First-principles data

Mg2HgTe3 (space group Cc) / r2SCAN and r2SCAN+rVV10 (remark: signs depend on the cell's orientation) / purely electronic Pockels coefficient r33: 5.78 pm/V / purely electronic Pockels coefficient r21: 3.73 pm/V / purely electronic Pockels coefficient r62: 3.70 pm/V / purely electronic Pockels coefficient r11: -3.57 pm/V / purely electronic Pockels coefficient r23: -2.68 pm/V / purely electronic Pockels coefficient r51: -2.45 pm/V